DFT (r2SCAN) predicts that tetragonal MnCu8 (space group I4/mmm, no. 139) has a total magnetic moment per atom of 0.00 μB/atom. DFT (r2SCAN) gives trigonal SrGaIrO6 (space group P312, no. 149) a total magnetic moment per atom of 0.00 μB/atom. DFT (r2SCAN) gives monoclinic BaSr17 (space group C2/m, no. 12) a total magnetic moment per atom of 0.00 μB/atom. DFT (r2SCAN) gives hexagonal YVN2 (space group P63/mmc, no. 194) a total magnetic moment per atom of 0.00 μB/atom. DFT (r2SCAN) gives Rb3RhF7 (space group Cm) a total magnetic moment per atom of 0.09 μB/atom. DFT (r2SCAN) gives orthorhombic BaCo10As6 (space group Pnma, no. 62) a total magnetic moment per atom of 0.00 μB/atom. DFT (r2SCAN) gives Ti4TaFe5 (space group P4/mmm) a total magnetic moment per atom of 0.00 μB/atom. DFT (r2SCAN) gives tetragonal CaCo2As2 (space group I4/mmm, no. 139) a total magnetic moment per atom of 0.33 μB/atom. r2SCAN+rVV10 gives rhombohedral VSe2 (space group R3m, no. 160) a total magnetic moment per atom of 0.00 μB/atom. DFT (r2SCAN) gives tetragonal YCo2NiB (space group P4/mmm, no. 123) a total magnetic moment per atom of 0.00 μB/atom. r2SCAN+U gives rhombohedral Cs5LiFe2F12 (space group R-3m, no. 166) a total magnetic moment per atom of 0.00 μB/atom. r2SCAN+rVV10 predicts that TlEuCl3 (space group Cmcm) has a total magnetic moment per atom of 1.40 μB/atom. DFT (r2SCAN) gives BaSr12 (space group I4/m) a total magnetic moment per atom of 0.19 μB/atom. DFT (r2SCAN) gives monoclinic Ba2CaCuSb2F14 (space group C2/c, no. 15) a total magnetic moment per atom of 0.05 μB/atom. r2SCAN+U gives orthorhombic NiGaAlO4 (space group Imma, no. 74) a total magnetic moment per atom of 0.00 μB/atom. DFT (r2SCAN) predicts that monoclinic LiAc2PtO6 (space group P21/c, no. 14) has a total magnetic moment per atom of 0.10 μB/atom. r2SCAN+rVV10 gives monoclinic RaAm2Si2S8 (space group Cc, no. 9) a total magnetic moment per atom of 0.92 μB/atom. DFT (r2SCAN) predicts that Hf4Mn2In5 (space group P2/m) has a total magnetic moment per atom of 0.41 μB/atom. DFT (r2SCAN) gives MgMnCu4Ga2 (space group P4/mmm) a total magnetic moment per atom of 0.51 μB/atom. DFT (r2SCAN) gives orthorhombic Li2VTeO6 (space group Pnn2, no. 34) a total magnetic moment per atom of 0.00 μB/atom. DFT (r2SCAN) predicts that NpHfN2Te (space group P21/m) has a total magnetic moment per atom of 0.00 μB/atom. r2SCAN+U predicts that LaAlNpO6 (space group P-31c) has a total magnetic moment per atom of 0.11 μB/atom. r2SCAN+U predicts that MgZn2V3O8 (space group C2/m) has a total magnetic moment per atom of 0.00 μB/atom. r2SCAN+rVV10 predicts that monoclinic Rb3Ac2PuS6 (space group C2/m, no. 12) has a total magnetic moment per atom of 0.00 μB/atom.